Simulation summary

underdense amorphous InGaZnO4 of density 5.53 g/cm³, O atom (of a hydroxyl; neighbours Zn at 2.05 Å (which has 3 O), In at 2.14 Å (5 O); H at 0.973 Å; 0.97 Å from the defect) at interstitial H (charge -1; as a hydroxyl; nearest metals Zn at 2.6 Å, In at 2.8 Å, Ga at 2.9 Å, Ga at 2.9 Å and In at 3.1 Å) | LAK ΔSCF on r²SCAN geometries (remark: a learned potential made the glass; it may ionize in a larger cell; metals trap two of the electrons, and in HSE06 such forms are almost never as stable as charge +1; without the cell's charged background, about 0.2 eV higher per unit of positive charge) | core-level O 1s binding-energy shift (relative to its element's mean in the defect-free film) 0.26 eV